First-principles data

Zn5CdO6 in P3m1 | PBEsol | Voigt–Reuss–Hill shear modulus: 33.75 GPa | E_VRH: 93.45 GPa | second-order elastic constant C11: 180.2 GPa | second-order elastic constant C12: 110.5 GPa | second-order elastic constant C13: 104.6 GPa
Sn2MgO3 in P2_1/m, +2.4% uniaxial strain along [010], other dimensions held | PBE+D3(BJ) | mean distance to the closest neighbouring atom: 2.091 Å | shortest center-to-vertex distance in the Mg coordination polyhedron: 1.991 Å | first-shell Mg bond distance (max.): 2.060 Å